First-principles data

compound	symmetry	theory	remark	result
Cd₆SSe₄Te	P3m1	GGA-PBE	doubtful	stiffness matrix element C44 11.86 GPa; Poisson's ratio (Voigt–Reuss–Hill average) 0.368; polycrystalline longitudinal sound velocity 3.374 km/s; polycrystalline transverse sound velocity 1.544 km/s; elastic-constant Debye temperature T_D 166.5 K
Al₅Co₃Rh₂	P-6m2	PET-OMat-S (machine-learned potential)	-	stiffness matrix element C44 15.64 GPa; Poisson's ratio (Voigt–Reuss–Hill average) 0.360; polycrystalline longitudinal sound velocity 4.975 km/s; polycrystalline transverse sound velocity 2.328 km/s; elastic-constant Debye temperature T_D 323.2 K
In₆N₅P	P31m	GGA-PBEsol	doubtful	stiffness matrix element C44 40.70 GPa; Poisson's ratio (Voigt–Reuss–Hill average) 0.329; theoretical Vickers hardness (H_v, empirical model) 6.944 GPa; polycrystalline longitudinal sound velocity 5.265 km/s; polycrystalline transverse sound velocity 2.661 km/s; elastic-constant Debye temperature T_D 346.6 K
ordered Si₀.₅Sn₀.₅	P6₃mc	GFN1-xTB (tight binding)	-	stiffness matrix element C44 18.78 GPa; Poisson's ratio (Voigt–Reuss–Hill average) 0.342; theoretical Vickers hardness (H_v, empirical model) 3.394 GPa; polycrystalline longitudinal sound velocity 4.591 km/s; polycrystalline transverse sound velocity 2.251 km/s; elastic-constant Debye temperature T_D 249.4 K
MgMnO₂	P3m1	PET-OMat-S (machine-learned potential)	not the ground state	stiffness matrix element C44 37.64 GPa
Al₂CoRu	P4/mmm	SevenNet-l3i5 (machine-learned potential)	-	stiffness matrix element C44 79.97 GPa; Poisson's ratio (Voigt–Reuss–Hill average) 0.315; polycrystalline longitudinal sound velocity 6.591 km/s; polycrystalline transverse sound velocity 3.428 km/s; elastic-constant Debye temperature T_D 489.7 K
Cd₃MgSe₂Te₂	P3m1	PET-OMat-S (machine-learned potential)	-	stiffness matrix element C44 12.01 GPa
GaNbO₆Sr₂	P4/mmm	SevenNet-l3i5 (machine-learned potential)	-	stiffness matrix element C44 79.33 GPa